MACE-MPA-0 (machine-learned potential) gives Fe$_{3}$As in Pm$\bar{3}$n, cubic a volume of 12 Å³/atom.

r²SCAN gives RhCrCoSe$_{4}$ in Cm, monoclinic a volume of 18 Å³/atom.